HSEsol+SOC run on Al3BP3Sb (Amm2, orthorhombic) finished: calculated energy band gap = 1.20 eV
PET-MAD-S 1.6 (machine-learned potential) run on Ni6Zr2HfSc3 (C2/m, monoclinic) finished: lowest Γ-point phonon frequency excluding acoustic modes (imaginary reported as negative) = 10.64 cm-1
LMBJ run on Al5P4Sb (Imm2, orthorhombic) finished: electron band mass = 0.37 m_0
DFT (PBEsol) run on MoSiB4 (Immm, orthorhombic) (remark: without LO-TO splitting) finished: highest Γ-point phonon frequency = 935 cm-1